First-principles data

| Formula | Symmetry | System | Method | Isomer shift at Sb nuclei (InSb standard) [mm/s] | e²qQ for Sb [mm/s] | Principal component of the electric field gradient at the antimony site [×10²¹ V/m²] | Sb-site field-gradient asymmetry parameter |
|---|---|---|---|---|---|---|---|
| FrMgSb | P4/nmm | 121Sb Mössbauer spectrum | r2SCAN+rVV10 | 1.11 | 0.06 | -0.131 | 0.00 |
| monoclinic La₄Sb₂N₂Se | C2/m, no. 12 | 121Sb Mössbauer resonance | r2SCAN+rVV10 | 0.29 | -19.16 | 43.7 | 0.02 |
| tetragonal Ti₅CoSb₂ (titanium cobalt antimonide) | I4/mcm, no. 140 | 121Sb Mössbauer resonance | DFT-r2SCAN | 2.10 | -6.14 | 14.0 | 0.81 |
| rhombohedral GdSbTe₃ | R3m, no. 160 | 121Sb Mössbauer resonance | r2SCAN+rVV10 | -6.31 | 0.56 | -1.28 | 0.02 |
| Sc10Al3Sb3 | P-62m | 121Sb Mössbauer spectrum | DFT-r2SCAN | 1.67 | -4.90 | 11.2 | 0.03 |
| trigonal LaTiSbO₆ | P312, no. 149 | 121Sb Mössbauer resonance | DFT-r2SCAN | 8.15 | -0.73 | 1.67 | 0.00 |
| trigonal Cs₃EuSb₂O₆ | P3̄m1, no. 164 | 121Sb Mössbauer resonance | DFT-r2SCAN | 0.60 | 12.08 | -27.6 | 0.00 |
| orthorhombic ScSbTe | Pnma, no. 62 | 121Sb Mössbauer resonance | r2SCAN+rVV10 | -1.33 | 15.17 | -34.6 | 0.02 |
| tetragonal TiPd₅Sb (titanium palladium antimonide) | P4/mmm, no. 123 | 121Sb Mössbauer resonance | DFT-r2SCAN | 1.01 | 0.58 | -1.32 | 0.00 |
| trigonal YbCd₂Sb₂ (ytterbium cadmium antimonide) | P3̄m1, no. 164 | 121Sb Mössbauer resonance | r2SCAN+rVV10 | 0.96 | -0.65 | 1.48 | 0.00 |
| monoclinic C₂H₄F₇OSb | P2₁/c, no. 14 | 121Sb Mössbauer resonance | r2SCAN+rVV10 | 9.95 | 0.76 | -1.74 | 0.29 |
| tetragonal TiZnSb (titanium zinc antimonide) | P4/nmm, no. 129 | 121Sb Mössbauer resonance | DFT-r2SCAN | 0.80 | 4.77 | -10.9 | 0.00 |